1. gaseous GeF(hmds), name: (bis(trimethylsilyl)amido)fluorogermanium: binary-encounter-Bethe (BEB) theory on G0W0 levels//ωB97X-D3(BJ) (remark: not checked against measurements) Maxwellian electron-impact ionization rate coefficient at T_e = 2 eV 7e-16 m³/s, Maxwellian electron-impact ionization rate coefficient at T_e = 3 eV 6.1e-15 m³/s, Maxwellian electron-impact ionization rate coefficient at T_e = 5 eV 4.2e-14 m³/s, Maxwellian electron-impact ionization rate coefficient at T_e = 10 eV 2.2e-13 m³/s
2. In₂O₃ with an amorphous structure, O atom (neighbours In at 2.13 Å (which has 6 O), In at 2.17 Å (6 O), In at 2.21 Å (5 O), In at 2.31 Å (6 O); 2.37 Å from the defect) at an O vacancy holding one H (charge +1; as H on metal; the missing O was bonded to 4 In; nearest metals In at 2.0 Å, In at 2.4 Å, In at 2.5 Å, In at 2.6 Å and In at 3.4 Å): r2SCAN ΔSCF (remark: not checked against measurements; a learned potential made the glass; without the cell's charged background, about 0.2 eV higher per unit of positive charge) O 1s core-level binding energy shift relative to the O average in the defect-free film 0.08 eV
3. F-43m ZnSe host with iodine incorporated at 1.56% of the selenium lattice positions (3.4×10²⁰ cm⁻³), periodic dopants in the neutral charge state, lattice vectors of the r2SCAN-relaxed undoped host, spin-orbit effects omitted: TASK on r2SCAN geometries (remark: not checked against measurements) Fermi level relative to the conduction band minimum 0.763 eV
4. baddeleyite-type hafnia, Ta(Hf)-Nᵢ complex, charge +1, spin 1/2, about C1 symmetry, nucleus: Hf with 6 O at 2.03 to 2.24 Å and 1 N at 2.20 Å, 2.2 Å from the atom with the most spin: HSE06 (remark: hardly checked against measurements for such a metal; this charge is never the stable one; the isotropic part lacks core polarization) smallest-magnitude principal value of the ¹⁷⁷Hf hyperfine tensor 4.99 MHz, ¹⁷⁷Hf principal hyperfine coupling constant (middle by magnitude) 5.62 MHz, largest-magnitude principal value of the ¹⁷⁷Hf hyperfine tensor 9.42 MHz
5. Rh interstitial in a-La₂O₃, Fermi level at the middle of the band gap: r2SCAN (remark: not checked against measurements; a learned potential made the glass) thermodynamically stable charge state 1 e
6. the reaction CH3OH* + I* → CH3O* + HI* on Mo(110) precovered with 5.3 I per nm², 1.12 nm² cell: optB88-vdW//rev-vdW-DF2 (remark: the same calculation in rev-vdW-DF2 missed its lab check on clean surfaces' barriers; the layer rearranges into a higher form than its reference, and a lower one may exist) E_TS − E_IS, with the reactants adsorbed separately as the initial state 1.31 eV, reverse activation energy relative to the separately adsorbed products 0.71 eV, ΔE_a,app (covered − clean), with gas-phase reference states 1.13 eV
7. amorphous HfF₄ model, ligand transfer F* + SiCl(CH3)3 → Cl* + SiF(CH3)3, which hands Cl to a top Hf atom (originally bonded to 6 F), periodic surface cell, 1.39 nm² in area: r2SCAN+rVV10 (remark: one site of one small amorphous model) interatomic Cl-Hf distance in the activated complex (bond made by the reaction) 2.49 Å, interatomic Si-F distance in the activated complex (bond made by the reaction) 2.07 Å, Si-Cl separation at the saddle point (bond broken in the reaction) 2.56 Å, F-Hf separation at the saddle point (bond broken in the reaction) 2.01 Å, ω_imag at the TS, lower bound on its absolute value 145 cm⁻¹
8. amorphous phase of In-Ga-Zn-O with 1:3:6 cation stoichiometry, Zn atom (bonded to 4 O; 3.73 Å from the defect) at an O vacancy holding one H (charge -1; as H on metal; the missing O was bonded to 1 Ga and 3 Zn; nearest metals Zn at 1.5 Å, Ga at 1.7 Å, Zn at 2.0 Å, Zn at 2.3 Å and Ga at 3.4 Å): r2SCAN (remark: such values missed their lab check; a learned potential made the glass; metals trap two of the electrons, and in HSE06 such forms are almost never as stable as charge +1) ⁶⁷Zn NMR quadrupolar coupling parameter C_Q 25.7 MHz, η_Q 0.25
9. pristine (0001) facet of Ru, ordered monolayer of the phosphonic acid C6H2F5O3P (R-PO(OH)2 → RPO3H* + ½ H2, R = pentafluorophenyl), molecules packed at 3.97 per nm², 2 to a cell: rev-vdW-DF2 (remark: this kind of calculation missed its lab check; such tilts were far too large) average tail tilt angle from the surface normal 8.5 deg
10. Mg3CdTe4 (P-43m), Sb on Mg's site, an ordered alloy: HSE06 (remark: spin-orbit coupling matters here, and is left out; the host's gap may be too narrow) donor level (+1/0) above E_v 1.73 eV, donor level (+1/0) below E_c 1.02 eV, acceptor level (0/-1) above E_v 2.19 eV, acceptor level (0/-1) below E_c 0.56 eV
11. wurtzite AlN (P63mc), Re on Al's site, net spin 5 μB at charge -1 and 4 μB at charge -2, in a metastable form at charge -2: DD-r2SCAN (remark: the carrier changes its orbital on the way; from an extrapolated curve; such barriers missed their lab check, and real ones can be far lower) classical electron capture barrier at charge -1 from the configuration coordinate diagram 0.00 eV
12. the reaction Al(N(CH3)2)(Cp)* → Al(Cp)* + N(CH3)2* on Al-terminated Ni2Al3(10-11): optB88-vdW//rev-vdW-DF2 (remark: this method puts whole depositions too far uphill) reaction energy for separately adsorbed reactants and products 0.07 eV
13. OsAl (Pm3̄m, #221), vacancy-assisted Sc migration, replacing aluminum, with an aluminum-site vacancy as its partner: r2SCAN (remark: in the lowest pair an atom of Os has filled the Al vacancy and left its own site empty) scandium Bader net charge in the minimum-energy state 1.54 e, m_Sc, lowest-energy state 0 μ_B, defect relaxation volume in the ground state 4.8 Å3, closest Sc-Os contact in the lowest-energy structure 2.67 Å, closest Sc-Al contact in the lowest-energy structure 2.92 Å
14. aqueous cleavage of the Si-Si bond of Si(OH)3-SiH2PH2 (a cluster model of phosphorus-doped silicon) by water, in pure water, 3 extra waters treated explicitly, associative pathway other than the most favorable one found: ωB97M-V/C-PCM//B3LYP-D4 (remark: this method missed its lab check) effective activation Gibbs energy at 25 °C (maximum rise above the lowest preceding minimum, reactants included) 107.7 kJ mol⁻¹
15. dimolybdenum carbide (Pbcn, #60), dissolved Nb, Δμ_i ≤ 0 and vacancy E_f ≥ 0 as the only bounds on the rich limits, no limits from other compounds: RPBE on r2SCAN geometries (remark: the same calculation in r2SCAN missed its lab check) activation energy for Mo-vacancy-mediated diffusion at equilibrium under Mo-rich conditions, referenced to the most stable site 5.01 eV, activation energy for Mo-vacancy-mediated diffusion at equilibrium under C-rich conditions, referenced to the most stable site 4.74 eV
16. otherwise clean Si(001)-(2×1) surface, band of the symmetric Si-H stretch of SiH2 bonded to two Ge (one mode per cell) at the reacting site before the step SiH2* → SiH* + H* (bridging neighbouring atoms of two dimers in one row (Ge and Ge)), computational cell 2.4 nm² in area: PBEsol average interatomic distance in the bonds that stretch 1.506 Å